Simulation summary

Formula; Symmetry; Method; Result
SrCa2CuF8; P-1, No. 2; r2SCAN+U; "mean net atomic charge of Sr from Bader analysis 1.71 e; mean net atomic charge of Ca from Bader analysis 1.70 e; mean net atomic charge of Cu from Bader analysis 1.42 e; mean net atomic charge of F from Bader analysis -0.82 e"
BiNiSe; P3m1, No. 156; r2SCAN+rVV10; "mean net atomic charge of Bi from Bader analysis 0.51 e; mean net atomic charge of Ni from Bader analysis 0.04 e; mean net atomic charge of Se from Bader analysis -0.55 e"
Mg3Ni20B6; Fm-3m, No. 225; r2SCAN; "mean net atomic charge of Mg from Bader analysis 1.61 e; mean net atomic charge of Ni from Bader analysis -0.14 e; mean net atomic charge of B from Bader analysis -0.34 e"
Ca5AgAu2; I4/mcm, No. 140; r2SCAN; "mean net atomic charge of Ca from Bader analysis 1.28 e; mean net atomic charge of Ag from Bader analysis -2.39 e; mean net atomic charge of Au from Bader analysis -1.96 e"
Na6PbO5; I4mm, No. 107; r2SCAN; "mean net atomic charge of Na from Bader analysis 0.84 e; mean net atomic charge of Pb from Bader analysis 1.92 e; mean net atomic charge of O from Bader analysis -1.40 e"
C8H14N18; P2_1/c, No. 14; r2SCAN+rVV10; "mean net atomic charge of C from Bader analysis 0.66 e; mean net atomic charge of H from Bader analysis 0.24 e; mean net atomic charge of N from Bader analysis -0.48 e"
Ta4Mn3Co; Pmmm; r2SCAN; "mean net atomic charge of Ta from Bader analysis 0.78 e; mean net atomic charge of Mn from Bader analysis -0.75 e; mean net atomic charge of Co from Bader analysis -0.85 e"
K2SrCu2Cl6; C2/m; r2SCAN+rVV10; "mean net atomic charge of K from Bader analysis 0.88 e; mean net atomic charge of Sr from Bader analysis 1.61 e; mean net atomic charge of Cu from Bader analysis 0.60 e; mean net atomic charge of Cl from Bader analysis -0.76 e"
CeInCl4; C2/c; r2SCAN+U; "mean net atomic charge of Ce from Bader analysis 2.12 e; mean net atomic charge of In from Bader analysis 0.81 e; mean net atomic charge of Cl from Bader analysis -0.73 e"
LiLaPdSn; F-43m, No. 216; r2SCAN; "mean net atomic charge of Li from Bader analysis 0.85 e; mean net atomic charge of La from Bader analysis 1.31 e; mean net atomic charge of Pd from Bader analysis -1.15 e; mean net atomic charge of Sn from Bader analysis -1.01 e"
AuGeTe2; Pmm2, No. 25; r2SCAN+rVV10; "mean net atomic charge of Au from Bader analysis -0.24 e; mean net atomic charge of Ge from Bader analysis 0.39 e; mean net atomic charge of Te from Bader analysis -0.08 e"
C10H6OS2; P2_12_12_1, No. 19; r2SCAN+rVV10; "mean net atomic charge of C from Bader analysis 0.00 e; mean net atomic charge of H from Bader analysis 0.10 e; mean net atomic charge of O from Bader analysis -1.16 e; mean net atomic charge of S from Bader analysis 0.29 e"
LaRhAs; I4_1md, No. 109; r2SCAN; "mean net atomic charge of La from Bader analysis 1.61 e; mean net atomic charge of Rh from Bader analysis -0.80 e; mean net atomic charge of As from Bader analysis -0.82 e"
Sm2US5; Pnma, No. 62; r2SCAN; "mean net atomic charge of Sm from Bader analysis 1.96 e; mean net atomic charge of U from Bader analysis 2.13 e; mean net atomic charge of S from Bader analysis -1.21 e"
HfZr4Zn3; P4/mmm, No. 123; r2SCAN; "mean net atomic charge of Hf from Bader analysis 0.02 e; mean net atomic charge of Zr from Bader analysis 0.83 e; mean net atomic charge of Zn from Bader analysis -1.12 e"
Yb2CdPb; Fm-3m, No. 225; r2SCAN; "mean net atomic charge of Yb from Bader analysis 1.24 e; mean net atomic charge of Cd from Bader analysis -0.94 e; mean net atomic charge of Pb from Bader analysis -1.55 e"
Ca2Rh2ZnAl; Ibam, No. 72; r2SCAN; "mean net atomic charge of Ca from Bader analysis 1.32 e; mean net atomic charge of Rh from Bader analysis -2.22 e; mean net atomic charge of Zn from Bader analysis 0.08 e; mean net atomic charge of Al from Bader analysis 1.73 e"
Rb3Y2PaTe6; C2/m, No. 12; r2SCAN+rVV10; "mean net atomic charge of Rb from Bader analysis 0.77 e; mean net atomic charge of Y from Bader analysis 1.85 e; mean net atomic charge of Pa from Bader analysis 1.85 e; mean net atomic charge of Te from Bader analysis -1.31 e"
LaAu3Sb2; P-1, No. 2; r2SCAN; "mean net atomic charge of La from Bader analysis 1.66 e; mean net atomic charge of Au from Bader analysis -0.60 e; mean net atomic charge of Sb from Bader analysis 0.06 e"
C8H20I4N2Pb; P2_1/c, No. 14; r2SCAN+rVV10; "mean net atomic charge of N from Bader analysis -1.13 e; mean net atomic charge of H from Bader analysis 0.16 e; mean net atomic charge of Pb from Bader analysis 1.01 e; mean net atomic charge of C from Bader analysis 0.07 e; mean net atomic charge of I from Bader analysis -0.62 e"
RbAuScTe3; P21/m; r2SCAN+rVV10; "mean net atomic charge of Rb from Bader analysis 0.79 e; mean net atomic charge of Au from Bader analysis -0.29 e; mean net atomic charge of Sc from Bader analysis 1.68 e; mean net atomic charge of Te from Bader analysis -0.73 e"
SrZnBi2; I4/mmm, No. 139; r2SCAN+rVV10; "mean net atomic charge of Sr from Bader analysis 1.38 e; mean net atomic charge of Zn from Bader analysis 0.18 e; mean net atomic charge of Bi from Bader analysis -0.78 e"
Au8InGa2; C2/m, No. 12; r2SCAN; "mean net atomic charge of Au from Bader analysis -0.30 e; mean net atomic charge of In from Bader analysis 0.87 e; mean net atomic charge of Ga from Bader analysis 0.77 e"
Ba2La2ZnW2O12; R-3; r2SCAN; "mean net atomic charge of Ba from Bader analysis 1.63 e; mean net atomic charge of La from Bader analysis 2.19 e; mean net atomic charge of Zn from Bader analysis 1.39 e; mean net atomic charge of W from Bader analysis 3.08 e; mean net atomic charge of O from Bader analysis -1.27 e"
CdInVF6; C2, No. 5; r2SCAN+U; "mean net atomic charge of Cd from Bader analysis 1.50 e; mean net atomic charge of In from Bader analysis 1.00 e; mean net atomic charge of V from Bader analysis 2.11 e; mean net atomic charge of F from Bader analysis -0.77 e"
C7H11NOS; P-1, No. 2; r2SCAN+rVV10; "mean net atomic charge of C from Bader analysis 0.25 e; mean net atomic charge of H from Bader analysis 0.09 e; mean net atomic charge of O from Bader analysis -1.27 e; mean net atomic charge of N from Bader analysis -1.34 e; mean net atomic charge of S from Bader analysis -0.08 e"
CaV2(PO4)3; C2, No. 5; r2SCAN+U; "mean net atomic charge of Ca from Bader analysis 1.69 e; mean net atomic charge of V from Bader analysis 2.21 e; mean net atomic charge of P from Bader analysis 3.90 e; mean net atomic charge of O from Bader analysis -1.49 e"
Pd2Pt8Ge; C2/m, No. 12; r2SCAN; "mean net atomic charge of Pd from Bader analysis 0.12 e; mean net atomic charge of Pt from Bader analysis -0.14 e; mean net atomic charge of Ge from Bader analysis 0.87 e"
CsKTiSe3; C2/m, No. 12; r2SCAN+rVV10; "mean net atomic charge of Cs from Bader analysis 0.80 e; mean net atomic charge of K from Bader analysis 0.83 e; mean net atomic charge of Ti from Bader analysis 1.67 e; mean net atomic charge of Se from Bader analysis -1.10 e"
B2 magnesium monoxide; -; r2SCAN; "mean net atomic charge of Mg from Bader analysis 1.73 e; mean net atomic charge of O from Bader analysis -1.73 e"
Y6Si2AsSe3; C2/m, No. 12; r2SCAN; "mean net atomic charge of Y from Bader analysis 1.77 e; mean net atomic charge of Si from Bader analysis -2.12 e; mean net atomic charge of As from Bader analysis -1.90 e; mean net atomic charge of Se from Bader analysis -1.49 e"
LaMgZn11; C2/m; r2SCAN; "mean net atomic charge of La from Bader analysis 1.35 e; mean net atomic charge of Mg from Bader analysis 1.53 e; mean net atomic charge of Zn from Bader analysis -0.26 e"